Calculated properties

r2SCAN meta-GGA predicts that interstitial Ti in cubic Sc2O3 [Ia-3] (remark: the spin is unsure; a lower state may be missing) has a μ_Ti in the PAW sphere at defect charge state q = +3 of 0.72 Bohr magnetons, a μ_Ti in the PAW sphere at defect charge state q = +2 of 1.32 Bohr magnetons and a μ_Ti in the PAW sphere at defect charge state q = -1 of 0.49 Bohr magnetons.

CCSD(T)//ωB97X-D3(BJ) gives the exchange reaction SnH2Cl2(g) + BH3(g) → SnH3Cl(g) + BH2Cl(g) (remark: not checked against measurements) a molar reaction enthalpy Δ_rH at T = 298 K of -12.9 kJ/mol.